PdY3N in Cmcm by r²SCAN → mean Y Bader volume 17.6 Å^3, mean Pd Bader volume 35.2 Å^3, mean N Bader volume 16.8 Å^3
Cr3Tl2NaF12 in C2/m by r2SCAN+U → mean Na Bader volume 9.3 Å^3, mean Tl Bader volume 32.7 Å^3, mean Cr Bader volume 7.4 Å^3, mean F Bader volume 14.5 Å^3
K2ThGeTe4 in P2/m by r2SCAN+rVV10 → mean K Bader volume 22.6 Å^3, mean Th Bader volume 24.2 Å^3, mean Ge Bader volume 21.2 Å^3, mean Te Bader volume 48.2 Å^3
V2In2O7 in Cm by r2SCAN+U → mean In Bader volume 12.4 Å^3, mean V Bader volume 7.8 Å^3, mean O Bader volume 15.2 Å^3
C14H10O2 in P-1 by r2SCAN+rVV10 → mean C Bader volume 9.5 Å^3, mean H Bader volume 6.4 Å^3, mean O Bader volume 19.3 Å^3
AuTeI in P21/c by r2SCAN+rVV10 → mean Au Bader volume 23.8 Å^3, mean Te Bader volume 31.8 Å^3, mean I Bader volume 42.8 Å^3
PbAgCl3 in Cm by r2SCAN+rVV10 → mean Ag Bader volume 19.8 Å^3, mean Pb Bader volume 24.0 Å^3, mean Cl Bader volume 30.3 Å^3
ZnV4C3 in P63/mmc by r²SCAN → mean V Bader volume 8.6 Å^3, mean Zn Bader volume 17.0 Å^3, mean C Bader volume 10.5 Å^3
Tl2BaNp3O12 in C2/m by r2SCAN+U → mean Tl Bader volume 33.0 Å^3, mean Ba Bader volume 22.9 Å^3, mean Np Bader volume 13.7 Å^3, mean O Bader volume 15.9 Å^3
Zn6Ag2Cu in Cmmm by r²SCAN → mean Cu Bader volume 14.0 Å^3, mean Ag Bader volume 18.0 Å^3, mean Zn Bader volume 14.1 Å^3
Ba6Te3SeS2 in C2/m by r2SCAN+rVV10 → mean Ba Bader volume 29.0 Å^3, mean Te Bader volume 53.4 Å^3, mean Se Bader volume 44.2 Å^3, mean S Bader volume 40.1 Å^3
In3Pt2Ba3 in Cmcm by r²SCAN → mean Ba Bader volume 29.8 Å^3, mean Pt Bader volume 31.9 Å^3, mean In Bader volume 31.2 Å^3
Ga4Zn3AgLa2 in P-4m2 by r²SCAN → mean La Bader volume 23.1 Å^3, mean Ag Bader volume 21.5 Å^3, mean Zn Bader volume 17.6 Å^3, mean Ga Bader volume 19.7 Å^3
ZrHfS4 in C2/m by r2SCAN+rVV10 → mean Hf Bader volume 12.1 Å^3, mean Zr Bader volume 12.2 Å^3, mean S Bader volume 28.7 Å^3
ZnSnF4 in C2/c by r²SCAN → mean Zn Bader volume 8.7 Å^3, mean Sn Bader volume 23.7 Å^3, mean F Bader volume 15.5 Å^3
ScAg6Al6 in Immm by r²SCAN → mean Sc Bader volume 12.8 Å^3, mean Ag Bader volume 22.6 Å^3, mean Al Bader volume 12.0 Å^3